DFT (r2SCAN) predicts that Ag substituting for In in InNbO4 (space group P2/c) (1 in 4) has a net magnetic moment of the simulation cell (spin only) of 2 μB and a highest spin magnetic moment among all atomic sites of 0.785 μB. rev-vdW-DF2 predicts that a cadmium-on-aluminum substitution in Y3AlO6 (space group Cmc21, no. 36) (1 of 4 replaced) has a net magnetic moment of the simulation cell (spin only) of 1 μB and a highest spin magnetic moment among all atomic sites of 0.394 μB. rVV10 predicts that a silver-on-manganese substitution (next to 3 Br and 3 Cl) in Mn2Cl2BrI (space group Cm, no. 8) (1 of 8 replaced) (remark: doubtful: the moment doesn't fit the electron count, so bands are partly filled on this k-mesh) has a net magnetic moment of the simulation cell (spin only) of 4.979 μB and a highest spin magnetic moment among all atomic sites of 4.367 μB. HSE06+D3(BJ) gives a phosphorus-on-sulfur substitution (site 1 of 4) in Ga5Al3Se4S4 (space group P3m1, no. 156) (1 of 12 replaced) (remark: doubtful) a net magnetic moment of the simulation cell (spin only) of 1 μB. DFT (LDA) gives a neutral vacant boron site in GaAl4BN6 (space group P3, no. 143) (supercell of 72 atoms) a net magnetic moment of the simulation cell (spin only) of 2.999 μB and a highest spin magnetic moment among all atomic sites of 0.427 μB. rVV10 predicts that a tin-on-indium substitution (site 4 of 8) in In4TeSe2S (space group Pm, no. 6) (1 of 16 replaced) (remark: doubtful: the moment doesn't fit the electron count, so bands are partly filled on this k-mesh) has a net magnetic moment of the simulation cell (spin only) of 0.629 μB and a highest spin magnetic moment among all atomic sites of 0.073 μB. DFT (r2SCAN) predicts that an iron-on-nickel substitution in 2H-barium nickelate (1 of 6 replaced) has a net magnetic moment of the simulation cell (spin only) of 2 μB and a highest spin magnetic moment among all atomic sites of 1.868 μB. DFT (r2SCAN) predicts that a neutral N vacancy (site 2 of 3) in ScAl5N6 (space group P-4m2) (48-atom cell) (remark: doubtful: the moment doesn't fit the electron count, so bands are partly filled on this k-mesh) has a net magnetic moment of the simulation cell (spin only) of 0.556 μB and a highest spin magnetic moment among all atomic sites of 0.051 μB. r2SCAN+D3(BJ) gives neutral hydrogen at an interstitial site in In3Al2NP4 (space group Cm, no. 8) (supercell of 30 atoms) a net magnetic moment of the simulation cell (spin only) of 1 μB and a highest spin magnetic moment among all atomic sites of 0.092 μB. DFT (r2SCAN) gives a silver-on-molybdenum substitution in scheelite-type barium molybdate (1 of 4 replaced) a net magnetic moment of the simulation cell (spin only) of 3 μB and a highest spin magnetic moment among all atomic sites of 0.754 μB. optB88-vdW predicts that an oxygen-on-arsenic substitution in IrAsTe (space group P213, no. 198) (1 of 8 replaced) (remark: doubtful: the moment doesn't fit the electron count, so bands are partly filled on this k-mesh) has a net magnetic moment of the simulation cell (spin only) of 0.554 μB and a highest spin magnetic moment among all atomic sites of 0.105 μB. DFT (LDA) predicts that a ruthenium-on-zinc substitution in ZnSe (zinc selenide) (1 of 16 replaced) (remark: doubtful: a missing or small moment may come from starting with too little spin, or none) has a net magnetic moment of the simulation cell (spin only) of 2 μB and a highest spin magnetic moment among all atomic sites of 1.440 μB. r2SCAN+D3(BJ)-ATM predicts that a neutral vacant iodine site (site 1 of 2) in AgI (silver iodide) (space group P63mc, no. 186) (supercell of 32 atoms) (remark: doubtful: the moment doesn't fit the electron count, so bands are partly filled on this k-mesh) has a net magnetic moment of the simulation cell (spin only) of 0.778 μB and a highest spin magnetic moment among all atomic sites of 0.084 μB. DFT-PBEsol gives an arsenic-on-oxygen substitution (next to 2 Sc and 1 Ta) in wolframite-type scandium tantalate (1 of 16 replaced) a net magnetic moment of the simulation cell (spin only) of 1 μB and a highest spin magnetic moment among all atomic sites of 0.361 μB. DFT (r2SCAN) gives a neutral vacant chromium site in Ti3CrRu4 (space group P4/mmm, no. 123) (supercell of 32 atoms) (remark: doubtful) a net magnetic moment of the simulation cell (spin only) of 5.201 μB. r2SCAN+rVV10 predicts that Ga substituting for Ru in BaLaNiRuO6 (space group I-4) (1 in 4) has a net magnetic moment of the simulation cell (spin only) of 15 μB and a highest spin magnetic moment among all atomic sites of 1.761 μB. DFT (r2SCAN) gives a neutral vacant vanadium site (site 1 of 2) in CaHfV2O8 (space group I-4m2, no. 119) (supercell of 36 atoms) a net magnetic moment of the simulation cell (spin only) of 3 μB. r2SCAN+D3(BJ) gives a neutral V-on-Sr antisite in SrAlVO5 (space group C2/c) (32-atom cell) a net magnetic moment of the simulation cell (spin only) of 3 μB and a highest spin magnetic moment among all atomic sites of 2.188 μB. DFT-PBEsol gives a neutral vacant scandium site (site 1 of 5) in Sc7AlN8 (space group P2/m, no. 10) (supercell of 32 atoms) (remark: doubtful) a net magnetic moment of the simulation cell (spin only) of 0.485 μB and a highest spin magnetic moment among all atomic sites of 0.137 μB. DFT (r2SCAN) predicts that a sodium-on-scandium substitution in wolframite-type scandium niobate (space group P2/c, no. 13) (1 of 4 replaced) has a net magnetic moment of the simulation cell (spin only) of 2 μB and a highest spin magnetic moment among all atomic sites of 0.734 μB. r2SCAN+rVV10 gives a silicon-on-aluminum substitution in Cs2AlF5 (cesium pentafluoroaluminate) (space group P4/mmm, no. 123) (1 of 4 replaced) (remark: doubtful) a net magnetic moment of the simulation cell (spin only) of 0.111 μB and a highest spin magnetic moment among all atomic sites of 0.001 μB. DFT (r2SCAN) gives Ga substituting for Hg in MgHgZn2Te4 (space group I-4) (1 in 4) (remark: doubtful) a net magnetic moment of the simulation cell (spin only) of 0.500 μB and a highest spin magnetic moment among all atomic sites of 0.135 μB. r2SCAN+D4 predicts that a neutral vacant iodine site (6-fold site) in Ba4BiI5 (space group Immm, no. 71) (supercell of 30 atoms) has a net magnetic moment of the simulation cell (spin only) of 1 μB and a highest spin magnetic moment among all atomic sites of 0.082 μB. r2SCAN+D3(BJ)-ATM gives an iridium-on-tungsten substitution in huanzalaite (magnesium tungstate) (1 of 8 replaced) a net magnetic moment of the simulation cell (spin only) of 3 μB. PBEsol+SOC gives a neutral Ga vacancy (site 3 of 3) in Ga5AlN5As (space group P3) (36-atom cell) a net magnetic moment of the simulation cell (spin only) of 2.925 μB, a highest spin magnetic moment among all atomic sites of 0.361 μB and a maximum on-site orbital magnetic moment (absolute value) of 0.005 μB. WC gives a neutral vacant silicon site in Ge4Si (space group I41/amd, no. 141) (supercell of 50 atoms) (remark: doubtful) a net magnetic moment of the simulation cell (spin only) of 0.000 μB. DFT (r2SCAN) gives a rhodium-on-magnesium substitution in zincblende magnesium selenide (12.5% Rh substitution) a net magnetic moment of the simulation cell (spin only) of 3 μB and a highest spin magnetic moment among all atomic sites of 1.874 μB. r2SCAN+D3(BJ)-ATM predicts that a tungsten-on-tin substitution in kesterite CZTSe (1 of 5 replaced) has a net magnetic moment of the simulation cell (spin only) of 2 μB and a highest spin magnetic moment among all atomic sites of 1.242 μB. DFT (r2SCAN) predicts that Ni substituting for Cu in BaCu2O2 (space group I41/amd) (1 in 12) has a net magnetic moment of the simulation cell (spin only) of 1 μB and a highest spin magnetic moment among all atomic sites of 0.888 μB. DFT (r2SCAN) predicts that a chromium-on-bismuth substitution in rhombohedral BiAlO3 (1 of 8 replaced) has a net magnetic moment of the simulation cell (spin only) of 3 μB and a highest spin magnetic moment among all atomic sites of 2.938 μB. DFT-PBEsol predicts that a lithium-on-magnesium substitution (4-fold site) in Mg3BN3 (magnesium boron nitride) (space group P4/mmm, no. 123) (1 of 24 replaced) (remark: doubtful) has a net magnetic moment of the simulation cell (spin only) of 0.113 μB and a highest spin magnetic moment among all atomic sites of 0.015 μB. optPBE-vdW predicts that Bi substituting for Te (site 2 of 2) in TaTe2H (space group R3m) (1 in 32) has a net magnetic moment of the simulation cell (spin only) of 0.973 μB and a highest spin magnetic moment among all atomic sites of 0.150 μB.